compound & system & theory & remark & result \\
\hline
fcc Cu Σ5(001) twist GB with B solute & with 1.56 solute atoms per square nanometre & DFT (r2SCAN) & this method missed its lab check & lowest segregation energy E$_{seg}$,min with respect to the most stable solute site in bulk Cu (negative if bound) -1.58 eV \\
Sn diffusion along the coincidence interface of Cu(111) with N-terminated WC-type TaN(0001) & matched at 4:3 surface cells, rotated by 30°, TaN strained by -0.6% and -0.6% & DFT (PBEsol) & the same calculation in r2SCAN missed its lab check; an idealized interface & E$_{segr}$ vs the solute in its ground-state site in bulk Cu (<0 = bound) 0.05 eV \\